First-principles data

## Al₆Au₂Ba₂Si₃ [No. 107]
HSE results
density of electronic states g(E) within roughly 0.4 eV on either side of the Fermi level: 0.261 states/eV per atom

## Mg3Y3PtCuZn [P3]
OFR2 results
density of electronic states g(E) within roughly 0.4 eV on either side of the Fermi level: 0.774 states/eV per atom

## Al₁₆Rh₇Ti₆ [No. 225], point defect Mgᵢ⁰, supercell size: 29 atoms
r²SCAN results
density of electronic states g(E) within roughly 0.4 eV on either side of the Fermi level: 0.463 states/eV per atom

## Ir₇V [No. 225], point defect Vac(Ir)⁰ (next to 10 Ir and 2 V), supercell size: 32 atoms
r2SCAN+D3(BJ) results
density of electronic states g(E) within roughly 0.4 eV on either side of the Fermi level: 0.813 states/eV per atom

## Ir₃Ti₅ [No. 123], point defect Mg(Ti) (site 3 of 3), 1/20 substitution
r²SCAN results
density of electronic states g(E) within roughly 0.4 eV on either side of the Fermi level: 0.705 states/eV per atom

## CrHf₂In [No. 123], point defect Sn(In), 1/8 substitution
OFR2 results
density of electronic states g(E) within roughly 0.4 eV on either side of the Fermi level: 0.665 states/eV per atom

## A15 Mo₃Si [No. 223], point defect Mn(Si), 1/8 substitution
r²SCAN results
density of electronic states g(E) within roughly 0.4 eV on either side of the Fermi level: 0.478 states/eV per atom
spin polarisation near the Fermi level: -1.27 %
total spin magnetic moment of the cell: 3.774 Bohr magnetons
max. atomic spin moment m_s: 3.492 Bohr magnetons

## Ta5GaSi2 [Fmmm]
r2SCAN+SOC results
density of electronic states g(E) within roughly 0.4 eV on either side of the Fermi level: 0.231 states/eV per atom

## Ge₂Ta [No. 151]
r²SCAN results
density of electronic states g(E) within roughly 0.4 eV on either side of the Fermi level: 0.302 states/eV per atom

## C₃GeSi₄ [No. 25], point defect N(C) (site 2 of 2), doped with 16.7% nitrogen
r²SCAN results
density of electronic states g(E) within roughly 0.4 eV on either side of the Fermi level: 0.134 states/eV per atom

## Ag₄Al₃Co [No. 160], point defect V(Ag)⁰ (site 4 of 4), supercell size: 32 atoms
r²SCAN results
density of electronic states g(E) within roughly 0.4 eV on either side of the Fermi level: 0.377 states/eV per atom
spin polarisation near the Fermi level: -17.49 %
total spin magnetic moment of the cell: 3.846 Bohr magnetons
max. atomic spin moment m_s: 1.066 Bohr magnetons

## Bi₂CuPd₉ [No. 123], point defect Sb(Bi), 1/4 substitution
r2SCAN+SOC results
density of electronic states g(E) within roughly 0.4 eV on either side of the Fermi level: 0.634 states/eV per atom

## Al₄CoCuNi₂ [No. 99], point defect Ni(Al)⁰ (next to 6 Al, 4 Cu and 4 Ni), supercell size: 32 atoms
GGA-PBEsol results
density of electronic states g(E) within roughly 0.4 eV on either side of the Fermi level: 0.451 states/eV per atom
spin polarisation near the Fermi level: 4.50 %
max. atomic spin moment m_s: 0.401 Bohr magnetons

## MnZnSnSe4 [Imma], neutral Se interstitial, 28-atom cell
GGA-PBEsol results
density of electronic states g(E) within roughly 0.4 eV on either side of the Fermi level: 0.405 states/eV per atom
spin polarisation near the Fermi level: 10.81 %
total spin magnetic moment of the cell: 13.57 Bohr magnetons
max. atomic spin moment m_s: 3.841 Bohr magnetons

## Y2Pd6B [P4/mmm], neutral Pd vacancy (13-fold site), 36-atom cell
LDA results
density of electronic states g(E) within roughly 0.4 eV on either side of the Fermi level: 0.359 states/eV per atom

## ordered Sn₀.₇₅Si₀.₇₅Ge₀.₅C [No. 8]
MS2 results
density of electronic states g(E) within roughly 0.4 eV on either side of the Fermi level: 0.115 states/eV per atom